DFT results

| Compound | Case | Method | Remark | Tensile (+) or compressive (−) surface stress along the cell's 5.18 Å axis [N/m] | Surface stress σs perpendicular to the 5.18 Å cell vector (negative if compressive) [N/m] | Magnitude of the surface shear stress along the 5.18 Å cell edge [N/m] |
|---|---|---|---|---|---|---|
| M-phase (P21/c) HfO₂ (1̄01) film with 16 layers of metal ions and vacuum on both sides | uncovered surfaces | r²SCAN+rVV10 | not checked against measurements | -2.21 | 5.53 | 0.01 |